Simulation summary

Q: What does optB88-vdW give for the (110) surface of Sc5Ir4In in P4/mmm (4.4 Å film)?
A: The work function φ is 3.3 eV.

Task: estimate the DFT (PBEsol) result for a (110)-oriented surface of BaHg$_2$ in Imma, no. 74 (10.8 Å thick).
Answer: work function φ 3.0 eV